When the (11-20) surface of PbSnSe2 (R-3m) (8.5 Å slab) is calculated with DFT-PBEsol, the mean nearest-neighbour (NN) spacing is 2.782 Å, the slab thickness between the outermost nuclei is 6.354 Å and the shortest nearest-neighbor distance is 2.750 Å.

When the (100) surface of HfMoO5 (Pmn21) (3.8 Å slab) is calculated with DFT-PBEsol, the IP is 6.79 eV.

We ran r²SCAN+D4 on the (11-20) surface of ordered Hg0.5Zn0.5O (P3m1) (5.1 Å slab) and found that its IP is 6.29 eV.

We ran HSE06@PBE on an ultrathin sheet of BiSbSeTe2 (C2/m) (1 monolayer) and found that its EA is 4.13 eV.

When TiTaVN3 (C2) is calculated with DFT (r2SCAN), the density of states N(E) averaged over approximately EF ± 0.4 eV is 0.543 states/eV per atom.

We ran DFT-PBEsol on the (11-20) surface of CoAg (P-6m2) (8.0 Å film) (remark: doubtful) and found that its spin polarisation near the Fermi level is -66.98 %.

When the (11-20) surface of TiNbInC (P-6m2) (6.3 Å slab) is calculated with PET-OMat-S (machine-learned potential), the surface formation energy is 2.11 J/m².

We ran PET-OMAD-S (machine-learned potential) on NaH (Fm-3m) and found that its longitudinal wave velocity of the polycrystalline aggregate is 5.680 km s⁻¹, its vt (polycrystal) is 3.551 km s⁻¹ and its elastic Debye temperature θD is 485.8 K.